{"formula": "amorphous Nb2O5 network", "case": "reaction Nb-O + CH3OH → Nb-OCH3 + H-O of one molecule with one Nb-O bond, one representative site, d(Nb–O) = 2.05 Å, ∠Nb–O–Nb = 110°, attacked Nb bound to 7 O, leaving O to 2 Nb", "xc": "transition-state theory on r2SCAN+rVV10", "remark": "not checked against measurements; a learned potential made the glass; other bonds change too; includes the molecule's move from another atom, where it may react more easily; the attacked bond doesn't fully break; no tunnelling or back reaction", "log₁₀ A (pre-exponential factor A in s⁻¹, with zero-point correction, 25 °C)": 14.0, "log₁₀ A (pre-exponential factor A in s⁻¹, with zero-point correction, 400 °C)": 13.0, "log₁₀ A (pre-exponential factor A in s⁻¹, with zero-point correction, 900 °C)": 12.7}
{"formula": "phosphosilicate glass with one P to eight Si (modelled as Si32P4O74)", "case": "reaction Si-O + CH3OH → Si-OCH3 + H-O of one molecule with one Si-O bond, at one 1.62 Å bond picked as typical, with the attacked Si bonded to 4 O, and the leaving O to 2 Si at an angle of 131° to the bond", "xc": "transition-state theory on r2SCAN+rVV10", "remark": "not checked against measurements; the glass is a bond-switching model; no tunnelling or back reaction", "log₁₀ A (pre-exponential factor A in s⁻¹, with zero-point correction, 900 °C)": 13.2}
{"formula": "amorphous SiOCN with 11% H (modelled as Si40O40N18C10H14)", "case": "reaction Si-N + H2S → Si-SH + H-N of one molecule with one Si-N bond, at one 1.75 Å bond picked for a low product, with the attacked Si bonded to 2 O and 2 N, and the leaving N to 3 Si at angles of 125° and 126° to the bond", "xc": "transition-state theory on r2SCAN+rVV10", "remark": "not checked against measurements; the glass is a bond-switching model; no tunnelling or back reaction", "log₁₀ A (pre-exponential factor A in s⁻¹, with zero-point correction, 900 °C)": 10.8}
{"formula": "borophosphosilicate glass with three B and two P to 14 Si (modelled as Si28B6P4O75)", "case": "reaction Si-O + H2S → Si-SH + H-O of one molecule with one Si-O bond, at one 1.62 Å bond picked as typical, with the attacked Si bonded to 4 O, and the leaving O to 2 Si at an angle of 143° to the bond", "xc": "transition-state theory on r2SCAN+rVV10", "remark": "not checked against measurements; the glass is a bond-switching model; rough, as the saddle's unstable mode wasn't resolved; no tunnelling or back reaction", "log₁₀ A (pre-exponential factor A in s⁻¹, with zero-point correction, 900 °C)": 11.8}